One impact of a neutral 25 eV Ar atom on α-SiO2(0001) (quartz) with 9.7 geminal Si–OH per nm² (incident along the normal, aimed at a point 0.1 Å from the highest Si atom, on a line that passes 1.36 Å from O at the top and 1.42 Å from O 0.2 Å below the top, slab at 0 K) was studied in r2SCAN molecular dynamics (remark: not checked against measurements; one trajectory, not a mean), where its exit angle of the reflected Ar (from the normal) equals 33 degrees and its scattering angle of the reflected Ar (from its incident direction) equals 147 degrees.